At the r²SCAN with spin-orbit coupling level, NaMgScTeSe2 (R3m) shows a band gap with spin-orbit coupling in r2SCAN of 1.00 eV.
At the vdW-DF3-opt2 level, CsCaInS3 (C2/c) shows a density of 3.40 g/cm³ and an energy above competing phases of 142 meV/atom.